| crystal | space group | theory | remark | static index of refraction (electronic only) | ε∞ | RI at 589 nm | absorption threshold for vertical transitions at α = 1 μm⁻¹ [eV] | calculated E_onset − Eg [eV] | absorption threshold for vertical transitions at α = 10 μm⁻¹ [eV] |
|---|---|---|---|---|---|---|---|---|---|
| BiPdTb | F-43m | r2SCAN+rVV10 shifted to the HSE06 gap | 4f levels left out | 4.48 | 20.1 | 4.68 | 0.49 | 0.18 | 1.22 |